Simulation summary

Within DFT-PBEsol, orthorhombic AlGa2P2Sb (space group Imm2) (-2.25% biaxial strain parallel to (001), zero out-of-plane strain) is found to have a mean distance to the nearest neighbour of 2.388 Å, a shortest distance from Ga to its first shell of neighbours of 2.353 Å and a longest distance from Ga to its first shell of neighbours of 2.545 Å.